Calculated properties

compound; space group; system; functional; remark; substitution energy [eV]
NbMo7; P4/mmm, #123; Ta_Nb center, 1/4 substitution; r²SCAN+SOC; doubtful: it includes the strain energy of another functional's geometry; -0.15
ZnS; Cm; Se substituting for Zn (site 2 of 5), 1 in 15; HSE; -; 4.05
YAsO; Cm, #8; Cl_O center, 1/10 substitution; TM; doubtful: it includes the strain energy of another functional's geometry; 3.91
Hf3TiN4; P4/mmm, #123; C_N center (next to 2 Hf and 4 Ti), 1/16 substitution; HSE; -; 0.90
Ti3NbN4; Pm-3m, #221; Zr_Ti center, 1/12 substitution; HSE; -; 0.19
L12 Pd3Sn; Pm-3m, #221; Hf_Pd center, 1/24 substitution; SOGGA; doubtful: it includes the strain energy of another functional's geometry; -0.60
copper cobalt tin sulfide; I-42m, #121; Mn_Cu center, 1/8 substitution; vdW-DF-cx; doubtful: it includes the strain energy of another functional's geometry; -0.06
wolframite-type scandium tantalate; -; Se_Sc center, 1/4 substitution; HSE; doubtful: it includes the strain energy of another functional's geometry; 10.90